First-principles data

Compound; Space group; System; Theory; Remark; Result
CsCl-type RuSi; Pm-3m; neutral Ru vacancy, 32-atom cell; DFT (PBEsol); -; density of electronic states g(E) within roughly 0.4 eV on either side of the Fermi level 0.213 states/eV per atom
tetragonal Zr2TaC2N; #139; Sn-on-Zr substitution, 1 in 10; r2SCAN meta-GGA; -; density of electronic states g(E) within roughly 0.4 eV on either side of the Fermi level 0.267 states/eV per atom
tetragonal CuPt; #123; neutral Pt vacancy defect (next to 4 Cu and 8 Pt), 24-atom cell; DFT (PBE); -; density of electronic states g(E) within roughly 0.4 eV on either side of the Fermi level 0.734 states/eV per atom
rhombohedral FePdSi4; #166; -; WC; -; density of electronic states g(E) within roughly 0.4 eV on either side of the Fermi level 0.365 states/eV per atom
NiAl; Cmmm; Pd substituting for Ni, under -2% of biaxial strain in the (110) plane, 25% Pd; DFT (PBEsol); -; density of electronic states g(E) within roughly 0.4 eV on either side of the Fermi level 0.394 states/eV per atom
hexagonal ZrOs2; #194; W-on-Zr substitution, 1 in 12; r2SCAN meta-GGA; -; density of electronic states g(E) within roughly 0.4 eV on either side of the Fermi level 0.840 states/eV per atom
cubic MnFeAuAl; #216; Co-on-Au substitution, 1 in 8; DFT (PBEsol); -; "density of electronic states g(E) within roughly 0.4 eV on either side of the Fermi level 0.609 states/eV per atom; electron spin polarization in an energy window around E_F 27.65 %; total spin magnetic moment of the cell 37.81 μB; largest local spin magnetic moment μ_spin 3.022 μB"
rhombohedral HfZrCN; #160; Pb-on-Zr substitution, 12.5% Pb; DFT (PBEsol); -; density of electronic states g(E) within roughly 0.4 eV on either side of the Fermi level 0.248 states/eV per atom
monoclinic Ge3Sb2Se6; #8; Si-on-Sb substitution (site 1 of 2), 1 in 6; DFT-LDA; -; density of electronic states g(E) within roughly 0.4 eV on either side of the Fermi level 0.155 states/eV per atom
orthorhombic SrPd2Ge2; #69; -; SCAN; -; density of electronic states g(E) within roughly 0.4 eV on either side of the Fermi level 0.506 states/eV per atom
AgAu7; Fm-3m; neutral Au vacancy (next to 12 Au), 32-atom cell; DFT (PBE); doubtful; density of electronic states g(E) within roughly 0.4 eV on either side of the Fermi level 0.285 states/eV per atom
orthorhombic TiTaC; #74; neutral native Ta interstitial, 24-atom cell; PBE+rVV10L; -; density of electronic states g(E) within roughly 0.4 eV on either side of the Fermi level 0.564 states/eV per atom
hexagonal YCo3B2; #191; neutral Co antisite on the B site, 36-atom cell; DFT (PBE); -; "density of electronic states g(E) within roughly 0.4 eV on either side of the Fermi level 0.697 states/eV per atom; electron spin polarization in an energy window around E_F -13.74 %; total spin magnetic moment of the cell 2.644 μB; largest local spin magnetic moment μ_spin 1.457 μB"
tetragonal Ag2LiZn; #123; -; r2SCAN meta-GGA; doubtful; "density of electronic states g(E) within roughly 0.4 eV on either side of the Fermi level 0.305 states/eV per atom; ΔH_mix relative to AgZn (Pm-3m) and AgLi (Pm-3m) -43.00 meV per atom"
TaWMo2S5Se3; Pm; -; GFN1-xTB (tight binding); -; "density of electronic states g(E) within roughly 0.4 eV on either side of the Fermi level 0.296 states/eV per atom; polycrystalline shear modulus in the Voigt-Reuss-Hill approximation 28.80 GPa; isotropic Young's modulus in the Voigt–Reuss–Hill (VRH) scheme 73.40 GPa; maximum zone-centre phonon frequency ω_max of the modelled cell 411.5 1/cm; Voigt-Reuss-Hill Poisson ratio ν_VRH 0.274"
orthorhombic MnFe6Co; #38; neutral Co antisite on the Fe site (site 4 of 4), 32-atom cell; r2SCAN meta-GGA; -; "density of electronic states g(E) within roughly 0.4 eV on either side of the Fermi level 0.734 states/eV per atom; electron spin polarization in an energy window around E_F -0.05 %; total spin magnetic moment of the cell 74.99 μB; largest local spin magnetic moment μ_spin 2.712 μB"
FeSi-type PtAl; -; -; DFT-LDA; -; density of electronic states g(E) within roughly 0.4 eV on either side of the Fermi level 0.242 states/eV per atom
trigonal HfNb3Al2C2; #156; neutral Al vacancy defect (next to 6 Al and 6 Nb), 32-atom cell; r2SCAN meta-GGA; -; density of electronic states g(E) within roughly 0.4 eV on either side of the Fermi level 0.372 states/eV per atom
monoclinic ordered PdSi0.25Ge0.75; #11; Au-on-Pd substitution (site 2 of 4), 12.5% Au; DFT (PBEsol); -; density of electronic states g(E) within roughly 0.4 eV on either side of the Fermi level 0.304 states/eV per atom
KBa2Nb3O9; P-3m1; neutral O vacancy (site 1 of 2), 30-atom cell; DFT (PBEsol); -; density of electronic states g(E) within roughly 0.4 eV on either side of the Fermi level 0.305 states/eV per atom
monoclinic Pt3NiSi4; #6; -; DFT (PBE); -; density of electronic states g(E) within roughly 0.4 eV on either side of the Fermi level 0.282 states/eV per atom
orthorhombic Ag3Pb3AuSb; #25; -; DFT (PBE); -; density of electronic states g(E) within roughly 0.4 eV on either side of the Fermi level 0.353 states/eV per atom
orthorhombic AuBeSb; #36; Hg-on-Au substitution, 1 in 8; TPSS; -; density of electronic states g(E) within roughly 0.4 eV on either side of the Fermi level 0.218 states/eV per atom
orthorhombic Si2CGe; #25; P-on-Si substitution (next to 4 Ge), 12.5% P; WC; -; density of electronic states g(E) within roughly 0.4 eV on either side of the Fermi level 0.205 states/eV per atom
hexagonal NbMoS4; #187; -; r2SCAN meta-GGA; doubtful: the average over energy may be far from the value at the Fermi level itself, and can even change the other way; density of electronic states g(E) within roughly 0.4 eV on either side of the Fermi level 0.359 states/eV per atom
PtSeTe; P-3m1; neutral Se-on-Te antisite, 24-atom cell; SCAN; -; density of electronic states g(E) within roughly 0.4 eV on either side of the Fermi level 0.307 states/eV per atom
AlB2-type hafnium diboride; -; neutral H at an interstitial site, 24-atom cell; DFT-LDA; -; density of electronic states g(E) within roughly 0.4 eV on either side of the Fermi level 0.128 states/eV per atom
trigonal Cr5Te8; #164; vanadium-on-Cr substitution (site 2 of 3), 20% V; r2SCAN meta-GGA; -; "density of electronic states g(E) within roughly 0.4 eV on either side of the Fermi level 0.307 states/eV per atom; electron spin polarization in an energy window around E_F 56.93 %; total spin magnetic moment of the cell 13.26 μB; largest local spin magnetic moment μ_spin 3.285 μB"
monoclinic CoNi3Ge2Si2; #6; Ga-on-Ge substitution (6-fold site), 25% Ga; DFT (PBE); -; density of electronic states g(E) within roughly 0.4 eV on either side of the Fermi level 0.314 states/eV per atom
Ti2InN; P63/mmc; Pb substituting for In, 1 in 8; DFT (PBEsol); -; density of electronic states g(E) within roughly 0.4 eV on either side of the Fermi level 0.540 states/eV per atom
orthorhombic InAuAl2P4; #25; neutral P antisite on the Au site, 32-atom cell; DFT (PBEsol); -; density of electronic states g(E) within roughly 0.4 eV on either side of the Fermi level 0.252 states/eV per atom
TiTaSi2; P-6m2; neutral Ta vacancy, 36-atom cell; r2SCAN+D3(BJ); -; density of electronic states g(E) within roughly 0.4 eV on either side of the Fermi level 0.481 states/eV per atom